First-principles data

Q: What does Boltzmann equation in the hybrid HSE06 give for Nd2O2(CO3) in Cmcm?
A: The coherence (tunnelling) conductivity normalised to total κ_L at 300 K (HSE06 + BTE) is 9.61 %, the κ_L,max/κ_L,min at 300 K (HSE06, BTE) is 1.17, the HSE06-BTE phonon thermal conductivity at 300 K, minimised over all directions is 3.10 W/(m K), the HSE06 mean relative line width of the phonon modes at 300 K from the Peierls-Boltzmann equation is 5.20 %, the average κ_L at 300 K (HSE06, BTE) is 3.29 W/(m K) and the isotropically averaged κ_ph for 20 nm grains at 300 K at the HSE06 level is 1.77 W/(m K).

Task: estimate the r²SCAN with the coupling to phonons result for Er5BS4 in I4/m, #87.
Answer: γ (r2SCAN, with SOC correction if any) 7.92 mJ/(mol K²)